First-principles data

[r²SCAN+rVV10] a bilayer of GaSe-type Ga2SSe (Se-Ga-Ga-S from the bottom) on PtSe2 in AbC CaaC stacking, sites lettered from the bottom, anions in capitals, strained to a common lattice (remark: not checked against measurements): energy relative to AbC AbbA stacking = 67.60 meV per unit cell, spacing of the atomic planes bounding the van der Waals gap = 3.876 angstrom, ΔV (top vacuum − bottom vacuum) = -148.9 mV
[LDA] bilayer of GaSe-type GaInS2 (S-In-Ga-S from the bottom) on ZrS2 in AbC BccB stacking, sites lettered from the bottom, anions in capitals, strained to a common lattice (remark: not checked against measurements): energy relative to AbC AbbA stacking = 18.94 meV per unit cell, spacing of the atomic planes bounding the van der Waals gap = 2.919 angstrom, ΔV (top vacuum − bottom vacuum) = 409.7 mV, frequency of the shearing vibration between rigid layers = 12.9 cm⁻¹, interlayer breathing mode frequency in the rigid-layer approximation = 34.6 cm⁻¹